DFT results

When Co6MoTi (P4/mmm) is calculated with HISS, the density of states N(E) averaged over approximately E_F ± 0.4 eV is 0.347 states/eV per atom. When the (10-10) facet of Pt6FeV2 (P-62m) (slab thickness = 19.1 Å) is calculated with PBEsol (remark: not the ground state; doubtful: the cells may be in different spin or electronic states, so their differences needn't come from the stated change), the net magnetic moment μ is 0.3 μ_B/atom. We ran r²SCAN on the (10-10) facet of Co3IrNb2 (P63/mmc) (slab thickness = 12.3 Å) and found that its average nearest-neighbor distance is 2.455 angstrom, its height difference between the highest and lowest nuclei in the film is 11.01 angstrom and its smallest interatomic separation is 2.201 angstrom. When the (110) facet of Cu2Ag (I4/mmm) (slab thickness = 3.8 Å) is calculated with PBEsol, the density of states N(E) averaged over approximately E_F ± 0.2 eV is 0.335 states/eV per atom.